## AgCu$_{2}$In$_{5}$ [Cm], biaxially strained by -2.4% in the (001) plane
HSE results
mean in-plane stress, positive in tension: -1.930 GPa